Computed values

According to BEEF-vdW on rev-vdW-DF2 geometries, an ordered monolayer of the silanetriol C12H28O3Si (O-H* + R-Si(OH)3 → O-Si(OH)2R* + H2O, R = dodecyl) on hydroxylated m-HfO₂(-111), 2.3 terminal OH nm⁻² and 2.3 bridging OH nm⁻² (Γ = 2.29 molecules nm⁻², 1/cell) (remark: this kind of calculation missed its lab check; such changes were mostly too negative; the silanes aren't cross-linked; protons moved, so the layer isn't quite the equation's product; includes a rearrangement of the surface) has a vacuum level shift ΔE_vac on coating, excluding band bending of -1.30 eV.

According to PBEsol, a 3-atom antimony cluster adsorbed on the α-cristobalite SiO₂(101) surface bearing 2.4 trimethylsiloxy and 2.4 OH groups per nm² (most stable cluster geometry obtained, surface reaction not included) (remark: the same calculation in r2SCAN+rVV10 missed its lab check; an atom lies within the surface; includes the cost of raising sunken adatoms to the surface; the flat form isn't level) has a cluster binding energy per atom vs. separated adatoms on the surface (positive = bound) of 2.06 eV.